Simulation summary

[GGA-PBEsol] Ti₆Ga₂C (Fm3̄m, #225): mean atomic volume = 14.8 Å³/atom
[MACE-MPA-0 (machine-learned potential)] ordered Ge₁.₅Sn₀.₅O₃ (R3̄, #148): mean atomic volume = 12.7 Å³/atom